Computed values

Within HSE06 hybrid DFT, Al on the Si site complexed with a Cu interstitial in alpha-quartz silicon(IV) oxide (remark: the host may rearrange around Al_Si–Cu_i(-2); the host may rearrange around Cu_i(-1)) is found to have a binding energy of the complex for n-type limit, EF = Ec (positive means attraction) of -0.41 eV. Si on the Hf site complexed with Si on the Hf site in monoclinic ordered Hf0.5Zr0.5O2 [Pc] (ordered alloy phase) was studied in HSE06 hybrid DFT (remark: some electrons of Si_Hf–Si_Hf(-2) may be the host's own), where its binding energy of the complex for Si_Hf¹⁻ + Si_Hf¹⁻ ⇌ (Si_Hf-Si_Hf)²⁻ (positive means attraction) equals 1.10 eV.